Simulation summary

- 3C-gallium monophosphide, Si-vacancy pair (SiGa–VP), charge 0, atom: P with 1 Si at 2.32 Å and 3 Ga at 2.36 to 2.38 Å, 2.3 Å from the defect: PBEsol ΔSCF on r2SCAN geometries (remark: such values missed their lab check, which had only other elements; one k-point can split like atoms by about 0.3 eV) binding-energy shift of the P 2p photoemission peak from its position in the defect-free material 0.06 eV